KMg2Sn2Sr (#129) was studied in r²SCAN+rVV10, where its calculated band-gap energy equals 0.0 eV.
Within hybrid DFT (HSE06), CuLi4NaSb2 (#9) is found to have a calculated band-gap energy of 0.5 eV.
C9GdHf16N36V (#156) was studied in hybrid DFT (HSE06), where its calculated band-gap energy equals 3.2 eV.
Within r²SCANh, Sr4La2Bi2Mg3NiTa2Sb2O24 (P-1) is found to have a calculated band-gap energy of 4.5 eV.
Within r²SCAN+rVV10, InMoNbO7 (#11) is found to have a calculated band-gap energy of 1.6 eV.
Cs6F34NbO2Ta5 (#1) was studied in hybrid DFT (HSE06), where its calculated band-gap energy equals 5.2 eV.
Ag2CdGeS4 (#33) was studied in hybrid DFT (HSE06), where its calculated band-gap energy equals 2.0 eV. When it is measured, the band gap is 2.32 eV (orthorhombic, Pna2_1).
Cu2GaInS4 (#121) was studied in DD-r²SCANH with spin-orbit coupling, where its calculated band-gap energy equals 1.4 eV.
Within hybrid DFT (HSE06), BaGeO5Sr2 (#140) is found to have a calculated band-gap energy of 4.4 eV.
Within hybrid DFT (HSE06), Ba7O16Pb (#139) is found to have a calculated band-gap energy of 4.0 eV.
Within r²SCAN+rVV10, BeCdS4Zn2 (#121) is found to have a calculated band-gap energy of 2.9 eV.
CdMgO4Pt (#9) was studied in hybrid DFT (HSE06), where its calculated band-gap energy equals 3.0 eV.